First-principles data

## low quartz (SiO2), carbon incorporated on the oxygen sublattice (C(O)), charge -2, atom: C with 3 Si at 1.75 to 1.78 Å, part of the defect
HSE06 ΔSCF on r2SCAN geometries results
remark: such values missed their lab check
core-level C 1s binding-energy shift (relative to C on Si's site at charge 0): -12.51 eV

## gas-phase dissociative electron attachment e⁻ + AlMe(NMe2)2 → Al(NMe2)2 + CH3⁻
B2GP-PLYP-D3(BJ)//ωB97X-D3(BJ) results
remark: not checked against measurements
thermochemical threshold energy at 0 K: 3.58 eV

## gaseous IrOBr4, name: tetrabromooxoiridium
ωB97M-V//ωB97X-D3(BJ) results
change in the anion's energy on relaxing from the neutral's geometry: -0.67 eV

## In-Ga-Zn oxide (amorphous, 1:3:2 metal atomic ratio), Ga atom (bonded to 4 O; 3.62 Å from the defect) at an O vacancy (charge +2; the missing O was bonded to 2 In and 1 Ga; nearest metals Ga at 2.0 Å, Ga at 2.4 Å, In at 2.4 Å, In at 3.0 Å and Ga at 3.0 Å)
LAK on r2SCAN geometries results
remark: such values missed their lab check; a learned potential made the glass; includes a lasting rearrangement of the glass
quadrupole coupling C_Q of ⁷¹Ga: -12.9 MHz

## clean Mo(110) surface, inhibitor layer of butyl(dimethylamino)dimethylsilane (bound by SiMe2(nBu)(NMe2) → SiC8H20N* + ½ H2), cell footprint 1.54 nm²
rev-vdW-DF2//r2SCAN+rVV10 results
remark: r2SCAN+rVV10 missed its lab check on layers' densities and losses; its electronic state is in doubt
reaction energy per added molecule (from 2 to 2.6 per nm²): -0.33 eV

## wurtzite-type GaN with indium substituted on 16.7% of the cation sites, (0001) film, biaxial strain ε = 0%, one quasi-random cation arrangement in a Ga40In8N48 cell
LDA results
remark: not checked against measurements
electromechanical coupling kt²: 2.1 %

## β1-NiZn (space group P4/mmm), (100) top surface, current in that plane and perpendicular to [010], single crystal with fully diffuse surfaces
r2SCAN + a Boltzmann size-effect model results
remark: not checked against measurements; its bulk resistivity comes from a calculation that missed its lab check
square-wire resistivity at 295 K (5 nm wide): 15.2 μΩ cm
square-wire resistivity at 295 K (10 nm wide): 8.93 μΩ cm
square-wire resistivity at 295 K (20 nm wide): 5.73 μΩ cm

## O vacancy holding one H in amorphous In-Zn oxide (In:Zn = 1:1), average of 3 sites, each surrounded by 1 In + 2 Zn
HSE06 results
remark: a learned potential made the glass; not checked against measurements; the RPA puts such levels lower in energy; leaves out sites that trap nothing; some of its traps are shallow in r2SCAN, and may ionise in a larger cell
transition level below conduction band (+1/-1, after any downhill hop at each charge): -1.17 eV

## Ta (space group Im-3m), dissolved Ni
RPBE on r2SCAN geometries results
remark: the same calculation in r2SCAN missed its lab check on differences between solutes
equilibrium activation energy of diffusion by vacancies, from its most stable site: 3.85 eV

## polar orthorhombic (Pca21) HfO2 with La on 6.25% of the cation sites and compensating vacancies on 1.56% of the O sites, biaxially strained (0%) (111) film, one Hf30La2O63 special quasi-random supercell, monodomain state, direction 1 the long axis and direction 3 the polar axis, with P measured from fluorite
r2SCAN+rVV10 results
remark: not checked against measurements
piezoelectric constant e33: -1.41 C/m²
piezoelectric constant e31: -1.62 C/m²
piezoelectric constant e32: -1.51 C/m²
piezoelectric constant e15: -0.29 C/m²
piezoelectric constant e24: 0.58 C/m²

## bare Cu(100) surface, ordered monolayer of the thiol C11H24S (R-SH → RS* + ½ H2, R = undecyl)
rev-vdW-DF2 results
remark: not checked against measurements; without the metal adatoms that real thiolates bind; a small difference, which magnifies errors
reaction energy per added molecule (on going from 3.94 to 4.51 per nm², negative if favourable): -2.1 eV
reaction energy per added molecule (on going from 4.51 to 5.26 per nm², negative if favourable): -2.4 eV

## Ge-alloyed polar Pca2₁ Hf0.25Zr0.75O2 with Ge on 3.12% of cation sites, fully relaxed (zero stress), one Zr24Hf7GeO64 SQS realization, single ferroelectric domain, Voigt axes 1 ∥ long lattice vector and 3 ∥ P counted from fluorite
LDA results
remark: not checked against measurements
piezoelectric constant e33: -1.76 C/m²
piezoelectric constant e31: -1.44 C/m²
piezoelectric constant e32: -1.70 C/m²
piezoelectric constant e15: -0.22 C/m²
piezoelectric constant e24: 0.83 C/m²

## gas-phase dissociative ionization e⁻ + ZnMe(OMe) → ZnMe + OCH3⁺ (rearranged) + 2 e⁻
PBE0-D3(BJ)//ωB97X-D3(BJ) results
remark: not checked against measurements
thermochemical threshold energy at 0 K: 10.86 eV

## InGaZnO4 (space group P2/m), interstitial F, Ga and Zn ordered in rows, charge 0, spin 1/2, about Cs symmetry, nucleus: O with 1 Ga at 1.90 Å and 2 Zn at 1.99 Å, 2.22 Å from the atom with the most spin
DD-PBE0 on HSE06 geometries results
isotropic ¹⁷O hyperfine coupling a: -65.2 MHz
axial ¹⁷O hyperfine coupling b (A∥ = a + 2b): -66.7 MHz
quadrupole coupling eQVzz/h of ¹⁷O: -5.20 MHz
net spin on the atom (in its Voronoi cell): 0.400 electrons

## amorphous TiO2 network, reaction Ti-O + NH3 → Ti-NH2 + H-O of one molecule with one Ti-O bond, attack at the Ti of one TiO5 unit, 1.79 Å bond picked for low final-state energy, leaving O shared by 2 Ti with a bridging angle of 138°
PBE0-D3(BJ) on r2SCAN+rVV10 geometries results
remark: a learned potential made the glass
computed gap of the cell at Γ (before the molecule comes): 4.97 eV
computed gap of the cell at Γ (with the molecule beside it, before it reacts): 5.02 eV

## the aqueous cleavage of the Si-Ge bond of Si(GeH3)2F-GeH3 (a cluster model of SiGe) by F⁻, 3 further explicit waters, etchant at 1 mol/L, associative path
PBE0-D3(BJ)/SMD//B3LYP-D4 results
remark: this method missed its lab check; no saddle was found, so a constrained structure stands in for it; in ωB97M-V/SMD it lies below a neighboring minimum, so is no barrier from that side
Gibbs energy of the first transition state relative to the separated reactants (Si-F forms, 25 °C): 35.7 kJ/mol
Gibbs energy of the third transition state relative to the separated reactants (Si-O forms, 25 °C): 58.9 kJ/mol

## reaction SnH2Cl(g) → SnH2(g) + Cl(g)
r2SCAN-D4//ωB97X-D3(BJ) results
remark: not checked against measurements
bond dissociation energy at 0 K: 3.05 eV

## amorphous Al2O3 with 7.2 OH per nm², reaction [C5H9O2]* + MoO2Cl2 → Cl* + [C5H9O2]MoO2Cl* at a full inhibitor layer of pivalic acid (bound by tBuCOOH + OH* → C5H9O2* + H2O; 3.6 per nm²), 1.11 nm² cell, gas at 10 Pa
transition-state theory on r2SCAN+rVV10 results
remark: not checked against measurements; a higher saddle may lie on the way; an unconfirmed saddle; one patch of a glass that a learned potential made; the product can fall back, so it assumes a further step that takes 1 s; the slab has a lower form; with estimated vibrations
log10 of the net rate per site in s⁻¹, ignoring competing reactions (250 °C): -21.5
log10 of the net rate per site in s⁻¹, ignoring competing reactions (400 °C): -19.7
log10 of the net rate per site in s⁻¹, ignoring competing reactions (550 °C): -18.5

## gas-phase reaction AlMe2(OH) → AlMe(OH) + Me
a collision-limit estimate on CCSD(T)//PBE0-D3(BJ) results
remark: not checked against measurements
log10 of an upper bound on the high-pressure rate constant in s⁻¹ (200 °C): -20.1
log10 of an upper bound on the high-pressure rate constant in s⁻¹ (300 °C): -13.5
log10 of an upper bound on the high-pressure rate constant in s⁻¹ (400 °C): -8.9

## wurtzite CoO(0001) with 5.7 bridging OH per nm² (a model of cobalt's native oxide), reaction BuSH → SBu* + H* (by S-H scission; BuSH = butanethiol), 1.40 nm² cell
rev-vdW-DF2//r2SCAN+rVV10 results
remark: not checked against measurements; this method nearly closes the oxide's gap
reaction energy (from the separated reactants to the adsorbed products, with the surface annealed): -1.43 eV

## gaseous SiMe2(NC4H8), name: dimethyl(pyrrolidino)silicon
ωB97M-V//ωB97X-D3(BJ) results
remark: not checked against measurements
vertical ionization energy: 6.28 eV
adiabatic ionization energy: 5.17 eV
vertical electron affinity: 0.26 eV
adiabatic electron affinity: 0.92 eV
anion vertical detachment energy: 1.67 eV

## N at the coincidence interface of Mo(110) with bcc Ta(110), most stable site, one solute atom per 0.63 nm², matched at 9:8 surface cells, rotated by 19.5°, Ta strained by 1.1% and 1.1%
r2SCAN results
remark: an idealized interface, with no sites tried inside the Ta; an atom of the conductor has entered the other material
shortest N-Ta distance from the solute: 1.98 Å
shortest N-Mo distance from the solute: 2.39 Å
Bader charge of the N solute: -1.78 e
Voronoi volume of the N solute: 9.7 Å³

## O vacancy with 2 added H atoms near the amorphous HfO2/amorphous In3GaZn2O8 interface, 0.5 Å deep in a-In3GaZn2O8, measured from interface 2
HSE06 results
remark: one site in one model; the defect moves or rebonds away from this site; a lower structure may be missing; the passivant doesn't stay bonded at the defect; its depth differs with its charge; not checked against measurements
passivation reaction energy (negative if exothermic) exchanging atoms with H2 molecules (Fermi level at mid-gap of amorphous In3GaZn2O8): -2.56 eV

## a free-standing (100) film of 6 cation layers cut from antipolar orthorhombic (Pbca) Hf0.5Zr0.5O2, indexed on a 10.0 × 5.2 × 5.1 Å cell, Hf and Zr in alternate planes, with 4 H2O taken up on each face per 27 Å² cell
HSE06 on r2SCAN+rVV10 geometries results
remark: not checked against measurements; some molecules are loosely bound and turn easily; sensitive to the arrangement of H; the k-mesh can miss a band edge
ionisation energy (mean of both faces): 8.67 eV
electron affinity (mean of both faces): 3.04 eV
computed band gap (counting any surface states): 5.63 eV

## a-SiCN:H with 39 at.% H (modeled as Si36N22C28H54), one H2O molecule, closest guest–host pair H···N at 1.76 Å, in one cell's bottleneck centred 1.24 Å from the nearest atom of the glass without the guest
r2SCAN+rVV10 results
remark: not checked against measurements; the glass is a bond-switching model; for the intact gas, which may also react with the glass
barrier to permeation (highest point of the easiest path through the glass, relative to the free gas): 0.78 eV
barrier to diffusion (highest point of the easiest path through the glass, relative to the lowest site): 1.51 eV
zero-point correction to the barrier to permeation: 0.10 eV

## polar orthorhombic (Pca21) HfO2 with La on 6.25% of the cation sites and Ta on 6.25% of the cation sites, (001) film, biaxial strain ε = 0%, one quasi-random cation arrangement in a Hf28La2Ta2O64 cell
r2SCAN+rVV10 results
remark: not checked against measurements
lattice constant a: 5.255 Å
lattice constant b: 5.058 Å
lattice constant c: 5.080 Å

## gas-phase reaction TeH(SH) → Te + H2S
ωB97M-V//PBE0-D3(BJ) results
remark: not checked against measurements; the products need a change of spin
activation enthalpy at 298 K (one step): 141.1 kJ/mol
Gibbs energy of activation at 298 K and 1 bar (one step): 142 kJ/mol
Gibbs energy of activation at 500 K and 1 bar (one step): 143 kJ/mol
Gibbs energy of activation at 700 K and 1 bar (one step): 145 kJ/mol

## isolated neutral B–W atom pair, lowest state identified, spin-unrestricted SCF
scalar-relativistic r2SCAN results
expectation value of S² (1.6 Å apart): 3.77
expectation value of S² (1.8 Å apart): 3.80

## a shorted capacitor of polar (Pca21) Hf0.5Zr0.5O2 (001) between Mo(110) electrodes, 6 cation planes thick, ordered alloy, bcc Mo strained to fit the film, abrupt single-domain model, polarization counted from cubic fluorite
TASK on r2SCAN+rVV10 geometries results
remark: the same calculation in HSE06 missed its lab check; the film is so thin that its interfaces distort its middle
electron barrier (interface that the polarization points away from): 1.87 eV
electron barrier (interface that the polarization points toward): 1.72 eV
hole barrier (interface that the polarization points away from): 3.49 eV
hole barrier (interface that the polarization points toward): 3.64 eV

## aqueous-phase attack of the HF2⁻ ion that cleaves the Si–N bond of Si(NHSiH3)3-NH2 (a cluster representing silicon nitride), 3 additional explicit H₂O, etchant at 1 mol L⁻¹, associative reaction path
LC-ωPBE-D3(BJ)/SMD//B3LYP-D4 results
remark: this method missed its lab check; ωB97M-V's Si-N barriers are far below those from measured etch rates
Gibbs energy barrier at 25 °C (largest rise from the reactants or any minimum reached first): 40.5 kJ/mol
log10 of the Eyring rate per bond in s⁻¹ (25 °C, 1 mol/L of etchant): 5.7

## diamond cubic Si, manganese substitutional (Mn(Si)), charge +1, spin 1, about Td symmetry, nucleus: Si with 4 Si at 2.35 to 2.36 Å, 3.88 Å from the atom with the most spin, mean of 12 alike
HSE06 results
remark: may be spin-contaminated; the isotropic part lacks core polarization
isotropic ²⁹Si hyperfine coupling a: -5.88 MHz
axial ²⁹Si hyperfine coupling b (A∥ = a + 2b): 0.75 MHz

## exit-channel complex of the gas-phase NbF5 + AlH(CH3)2 → NbHF4 + Al(CH3)2F ligand exchange, S = 0
ωB97X-D3(BJ) results
entropy at 298 K and 1 bar relative to the separated reactants: -173.3 J/(mol K)
F-Al distance (additional bond between the two reactants): 1.84 Å
F-Al Mayer bond order (additional bond between the two reactants): 0.53
total Hirshfeld charge on the first reactant's atoms: -0.07 e